formula; space group; case; functional; result
MgNbRuNi; F-43m; -; DFT-PBEsol; "lowest zone-center optical phonon frequency (negative if imaginary) 172.1 1/cm; EPC constant λ 0.505; average distance an electron travels between collisions at 300 K 2.973 nm"
YCuIn3; Fmm2; -; WC; DOS within ~0.4 eV of EF 0.287 states/eV per atom
CdZnS2; P-4m2, No. 115; uniaxially strained by +1.6% along [001], zero transverse strain; DFT-HSE06; computed bandgap 2.29 eV
Cu3PTe4; P-43m, No. 215; -; r2SCAN+SOC; atomic volume 25.7 Å³ per atom